* tetragonal ordered AlP0.75As0.25 in P-4m2, tetragonal, under biaxial strain of +2.25% in the (001) plane, other dimensions fixed: HSE06@PBE calculated bandgap energy 2.19 eV